r2SCAN meta-GGA predicts that Ti2TaAu [Ama2, orthorhombic] has an intrinsic resistivity at 300 K of 43.7 μΩ-cm.
GGA-PBEsol predicts that WNb [Fd-3m, cubic] (fixed TaNb cell) has an intrinsic resistivity at 300 K of 7.0 μΩ-cm.
In experiments on NiB (Cmcm), the resistivity is 50 μΩ cm (298 K). GGA-PBEsol predicts that NiB [I41/amd] has an intrinsic resistivity at 300 K of 31.1 μΩ-cm.
r2SCAN meta-GGA gives Ca2Rh [I4/mmm, tetragonal] an intrinsic resistivity at 300 K of 5.1 μΩ-cm.
r2SCAN meta-GGA gives WMoSiGe3 [Amm2, orthorhombic] an intrinsic resistivity at 300 K of 21.3 μΩ-cm.
GGA-PBEsol predicts that ScZrRuZn [F-43m, cubic] has an intrinsic resistivity at 300 K of 41.3 μΩ-cm.
r2SCAN meta-GGA predicts that BaZnGa2Mg [I-4m2, tetragonal] has an intrinsic resistivity at 300 K of 21.4 μΩ-cm.
GGA-PBEsol gives CdAg6Al [P-6m2] an intrinsic resistivity at 300 K of 5.5 μΩ-cm.
GGA-PBEsol gives Mg2AuAg [Fm-3m, cubic] (relaxed from Fm-3m) an intrinsic resistivity at 300 K of 4.6 μΩ-cm.
r2SCAN meta-GGA gives LaRuCoB2 [I-4m2] an intrinsic resistivity at 300 K of 28.3 μΩ-cm.
GGA-PBEsol predicts that LaScPtSi2 [I-4m2, tetragonal] has an intrinsic resistivity at 300 K of 33.5 μΩ-cm.
r2SCAN meta-GGA predicts that LaNiSiN [P4/nmm, tetragonal] has an intrinsic resistivity at 300 K of 21.0 μΩ-cm.
GGA-PBEsol gives Ta2Mo2CN3 [Pmm2, orthorhombic] an intrinsic resistivity at 300 K of 17.3 μΩ-cm.
GGA-PBEsol predicts that Hf2CS [R3m, rhombohedral] (remark: doubtful) has an intrinsic resistivity at 300 K of 32.2 μΩ-cm.
GGA-PBEsol gives ZrTi5C6 [P4/mmm, tetragonal] an intrinsic resistivity at 300 K of 16.6 μΩ-cm.
GGA-PBEsol predicts that AlAgCu2 [P2/m, monoclinic] (fixed NiAgCu2 cell) has an intrinsic resistivity at 300 K of 4.9 μΩ-cm.